First-principles data

## Ni₂InGaO₅ (No. 194)
PBE+U results
atomic volume: 11.9 A^3/atom